Calculated properties

tetragonal Hg1 Mn6 Te7 [I-4m2], on the lattice of HgZn6Te7; PBEsol+DMFT; theoretical electronic band gap: 1.4 eV